Computed values

crystal & symmetry & method & E$_g$^dir − E$_g$ (DD-r2SCANH) [eV] \\
\hline
Cs2LiTaS4 & Fddd & DD-r2SCANH with spin-orbit coupling & 0.00 \\
monoclinic thallium aluminum fluoride TlAlF$_4$ & #15 & DD-r2SCANH with spin-orbit coupling & 0.25 \\
SrGeF4 & P4/nmm & DD-r2SCANH with spin-orbit coupling & 0.00 \\
sulvanite-type Cu$_3$NbS$_4$ & - & DD-r2SCANH with spin-orbit coupling & 0.51 \\
orthorhombic thallium chloride TlCl & #63 & DD-r2SCANH with spin-orbit coupling & 0.04 \\
tetragonal TiGeO$_4$ & #119 & DD-r2SCANH with spin-orbit coupling & 0.23 \\
scheelite-type BaWO4 & I41/a & DD-r2SCANH with spin-orbit coupling & 0.06 \\
Rb2Pb2O3 & I213 & DD-r2SCANH with spin-orbit coupling & 0.01 \\